According to PBEsol, NaLaTi2O6 [#123] (remark: doubtful) has a hole mass (harmonic mean over directions) of 1.395 m_e. According to LDA, Al3GaGe4Se4 [#12] has a hole mass (harmonic mean over directions) of 0.167 m_e and an energy relative to the Pm order of -0.602 meV/atom.